Computed values

Formula & System & Method & Remark & N local moment for q = +2 (PAW sphere) [μ_B] \\
\hline
B-Nb2O5 & nitrogen replacing oxygen (N_O), occupying 8f with 2 Nb neighbours at an average 1.94 Å & r2SCAN & this charge state isn't settled & 0.40 \\